Computed values

| compound | symmetry | system | theory | result |
|---|---|---|---|---|
| c-boron arsenide | - | defect pair of a Si substitutional on As and H in an interstitial position, Cs-symmetric defect, net charge 0 | r2SCAN meta-GGA | defect bond length d_H-B from a single-k-point calculation in the 64-site supercell 1.215 angstrom; defect bond length d_Si-H from a single-k-point calculation in the 64-site supercell 1.579 angstrom; total spin moment m_spin 0 μ_B |
| BN | F-43m | S on N's site next to interstitial H, charge 0, C3v symmetry | HSE06 at r2SCAN's lattice | H–B bond length at the defect 1.138 angstrom |